At the an optimally tuned hybrid (PBE-based) level, NaLa$_{5}$Te$_{8}$ (I$\bar{4}$, #82) shows an optimally tuned α$_{SR}$ of 28.3 % and a quadratic spread of the Wannier function used to tune the functional of 3.65 Å².
According to r²SCAN, ScNiIrSi3 (I4/mmm) has a shear elastic modulus of 53 GPa and a tensile modulus of 143 GPa.